Computed values

crystal & symmetry & functional & result & observed \\
\hline
claudetite II (diarsenic trioxide) & - & r²SCAN+rVV10 & density 4.11 g/cm³; energy above competing phases 7 meV/atom; cohesive energy 4.23 eV/atom & density = 4020 kg/m³ (monoclinic (claudetite II)), cohesive energy = 4.1007 eV per atom (claudetite, 0 K) \\
MgRuB & Fddd & r2SCAN & density 5.78 g/cm³; energy above competing phases 21 meV/atom; cohesive energy 5.01 eV/atom; states at Fermi level 0.22 per eV per atom & - \\